Calculated properties

[PET-OMat-S (machine-learned potential)] TiScSi (No. 129): Hill shear modulus = 49.91 GPa, Young's modulus (Voigt–Reuss–Hill average) = 127.8 GPa, elastic constant C11 = 138.9 GPa, elastic constant C12 = 88.14 GPa, elastic constant C13 = 54.14 GPa, elastic constant C33 = 204.6 GPa
[DFT (PBEsol)] Co5ZrHf4 (No. 123) (remark: doubtful): magnetic moment = 0.34 μ_B/atom
[HSE12] AgPdY2 (No. 225): DOS within ~0.4 eV of EF = 0.526 states/eV per atom
[DFT (PBEsol)] NiSrTeO6 (No. 149), (11-20)-oriented surface, 10.0 Å slab (remark: doubtful: the cells may be in different spin or electronic states, so their differences needn't come from the stated change): ionization potential = 5.99 eV
[HSE06 hybrid DFT] GaInNa2Se4 (No. 82), (1 0 0)-oriented surface, 10.1 Å slab: calculated direct gap Eg,dir = 2.509 eV
[HSE06 hybrid DFT] Sn3Ir2Ti3 (No. 189), W-for-Ti substitution (W_Ti), substitution level 1/9: substitution energy E_sub = 2.14 eV
[r2SCAN meta-GGA] Sn4AuNi2 (No. 166), (10-11)-oriented surface, 3.6 Å slab: mean nearest-neighbour distance = 2.554 Å, distance between the top and bottom atomic planes of the slab = 1.888 Å, shortest interatomic distance = 2.531 Å
[HSE06 hybrid DFT] AlInAu3 (No. 11), (0 1 0)-oriented surface, 8.5 Å slab (remark: doubtful): DOS within ~0.2 eV of EF = 0.233 states/eV per atom
[DFT-LDA] BiIrSc (No. 216) (remark: without LO-TO splitting): highest optical phonon frequency at Γ = 202 cm^-1
[MGGAC] InNiY2 (No. 123), (1 1 0)-oriented surface, 7.2 Å slab: DOS within ~0.2 eV of EF = 0.834 states/eV per atom
[r2SCAN meta-GGA] Sn3Ga2Ti4Ge3 (No. 8): cell volume per atom = 17.9 Å³/atom
[r²SCAN+SOC] Na2CsF3 (No. 71), (0 1 0)-oriented surface, 6.9 Å slab: surface energy γ = 0.34 J/m^2